Calculated properties

At the DFT (r2SCAN) level, ZnPdEr (space group P-62m) shows a mean Er Bader volume of 15.9 Å3, a mean Pd Bader volume of 23.6 Å3 and a mean Zn Bader volume of 17.2 Å3.
At the DFT (r2SCAN) level, AuNi8Sc3 (space group R3m) shows a mean Sc Bader volume of 10.3 Å3, a mean Ni Bader volume of 13.4 Å3 and a mean Au Bader volume of 19.9 Å3.
According to DFT (r2SCAN), Pd6AgSn (space group P4/mmm) has a mean Pd Bader volume of 15.9 Å3, a mean Ag Bader volume of 15.3 Å3 and a mean Sn Bader volume of 15.1 Å3.
According to DFT (r2SCAN), Ir2Zr2SbAs (space group Pm) has a mean Zr Bader volume of 14.1 Å3, a mean Ir Bader volume of 24.0 Å3, a mean Sb Bader volume of 23.5 Å3 and a mean As Bader volume of 21.3 Å3.
According to r²SCAN+rVV10, AuKS2 (space group P4/mbm) has a mean K Bader volume of 19.7 Å3, a mean Au Bader volume of 22.5 Å3 and a mean S Bader volume of 26.9 Å3.
According to DFT (r2SCAN), AlIrCoSc (space group F-43m) has a mean Sc Bader volume of 9.1 Å3, a mean Co Bader volume of 15.2 Å3, a mean Ir Bader volume of 26.4 Å3 and a mean Al Bader volume of 6.5 Å3.
At the DFT (r2SCAN) level, Sc6PdAs2Se3 (space group C2/m) shows a mean Sc Bader volume of 11.3 Å3, a mean Pd Bader volume of 29.8 Å3, a mean As Bader volume of 29.7 Å3 and a mean Se Bader volume of 29.5 Å3.
At the DFT (r2SCAN) level, NiMn2Hf3 (space group P4/mmm) shows a mean Hf Bader volume of 14.2 Å3, a mean Mn Bader volume of 16.8 Å3 and a mean Ni Bader volume of 17.3 Å3.
At the DFT (r2SCAN) level, Co10WB3 (space group Fm-3m) shows a mean W Bader volume of 13.9 Å3, a mean Co Bader volume of 10.3 Å3 and a mean B Bader volume of 7.4 Å3.
At the r²SCAN+rVV10 level, MgBa2S3 (space group Pnma) shows a mean Ba Bader volume of 26.9 Å3, a mean Mg Bader volume of 6.2 Å3 and a mean S Bader volume of 34.7 Å3.
At the r²SCAN+rVV10 level, C5H4INO (space group Pna2_1) shows a mean C Bader volume of 10.4 Å3, a mean H Bader volume of 5.5 Å3, a mean O Bader volume of 18.0 Å3, a mean N Bader volume of 14.7 Å3 and a mean I Bader volume of 42.1 Å3.
At the DFT (r2SCAN) level, Al4Ti8CO3 (space group P-3m1) shows a mean Ti Bader volume of 10.9 Å3, a mean Al Bader volume of 20.0 Å3, a mean C Bader volume of 12.0 Å3 and a mean O Bader volume of 10.3 Å3.
At the r²SCAN+rVV10 level, Ba2SiP4 (space group Pnma) shows a mean Ba Bader volume of 27.4 Å3, a mean Si Bader volume of 8.9 Å3 and a mean P Bader volume of 29.5 Å3.
According to DFT (r2SCAN), ZnCu2Pd6 (space group Fmmm) has a mean Pd Bader volume of 15.5 Å3, a mean Cu Bader volume of 10.9 Å3 and a mean Zn Bader volume of 10.6 Å3.
At the DFT (r2SCAN) level, ZnY2B2 (space group Cmmm) shows a mean Y Bader volume of 15.4 Å3, a mean Zn Bader volume of 25.0 Å3 and a mean B Bader volume of 13.5 Å3.
According to DFT (r2SCAN), Pd6La2P (space group R-3m) has a mean La Bader volume of 19.8 Å3, a mean Pd Bader volume of 18.6 Å3 and a mean P Bader volume of 15.4 Å3.
According to DFT (r2SCAN), RuNi3Y2 (space group R-3m) has a mean Y Bader volume of 14.4 Å3, a mean Ni Bader volume of 15.1 Å3 and a mean Ru Bader volume of 20.0 Å3.
According to DFT (r2SCAN), Ga5Mn2 (space group P4/mbm) has a mean Mn Bader volume of 12.1 Å3 and a mean Ga Bader volume of 15.9 Å3.
According to DFT (r2SCAN), MnFePd4Ga2 (space group P4/mmm) has a mean Mn Bader volume of 10.8 Å3, a mean Fe Bader volume of 10.8 Å3, a mean Pd Bader volume of 17.1 Å3 and a mean Ga Bader volume of 12.5 Å3.
According to DFT (r2SCAN), Pt2RbF11 (space group Ibam) has a mean Rb Bader volume of 27.2 Å3, a mean Pt Bader volume of 11.3 Å3 and a mean F Bader volume of 15.6 Å3.
According to DFT (r2SCAN), La2Ru3Al (space group P63/mmc) has a mean La Bader volume of 20.1 Å3, a mean Ru Bader volume of 21.5 Å3 and a mean Al Bader volume of 10.8 Å3.
According to DFT (r2SCAN), Al2In2Y3 (space group C2/m) has a mean Y Bader volume of 18.5 Å3, a mean In Bader volume of 35.3 Å3 and a mean Al Bader volume of 24.6 Å3.
According to DFT (r2SCAN), GaP (space group P4_2/mnm) has a mean Ga Bader volume of 15.3 Å3 and a mean P Bader volume of 27.4 Å3.
At the r²SCAN+rVV10 level, Pb2SrBr6 (space group R-3m) shows a mean Sr Bader volume of 19.3 Å3, a mean Pb Bader volume of 25.8 Å3 and a mean Br Bader volume of 40.8 Å3.
At the DFT (r2SCAN) level, FeCo3S4 (space group P-43m) shows a mean Co Bader volume of 12.4 Å3, a mean Fe Bader volume of 10.2 Å3 and a mean S Bader volume of 24.5 Å3.
According to r²SCAN+rVV10, CH6Cl5Hg2N3 (space group C222_1) has a mean Hg Bader volume of 21.9 Å3, a mean C Bader volume of 4.3 Å3, a mean N Bader volume of 16.7 Å3, a mean H Bader volume of 3.2 Å3 and a mean Cl Bader volume of 30.1 Å3.
According to r²SCAN+rVV10, HfAc2Cs2S6 (space group C2/m) has a mean Cs Bader volume of 38.7 Å3, a mean Ac Bader volume of 25.1 Å3, a mean Hf Bader volume of 12.7 Å3 and a mean S Bader volume of 34.7 Å3.
According to DFT (r2SCAN), CuNa2KF6 (space group P2_1/c) has a mean K Bader volume of 19.5 Å3, a mean Na Bader volume of 8.6 Å3, a mean Cu Bader volume of 7.0 Å3 and a mean F Bader volume of 15.4 Å3.
At the DFT (r2SCAN) level, GaPdZr2 (space group Amm2) shows a mean Zr Bader volume of 15.9 Å3, a mean Pd Bader volume of 23.4 Å3 and a mean Ga Bader volume of 21.2 Å3.
At the r²SCAN+rVV10 level, (C6H8N2)(C6Br2F4) (space group P-1) shows a mean C Bader volume of 9.1 Å3, a mean H Bader volume of 6.6 Å3, a mean N Bader volume of 14.9 Å3, a mean Br Bader volume of 33.5 Å3 and a mean F Bader volume of 15.2 Å3.
According to DFT (r2SCAN), Au2Pd4Ti (space group C2/m) has a mean Ti Bader volume of 9.7 Å3, a mean Pd Bader volume of 16.1 Å3 and a mean Au Bader volume of 17.7 Å3.
According to DFT (r2SCAN), InTiRh2 (space group Fm-3m) has a mean Rh Bader volume of 18.7 Å3, a mean Ti Bader volume of 9.7 Å3 and a mean In Bader volume of 14.9 Å3.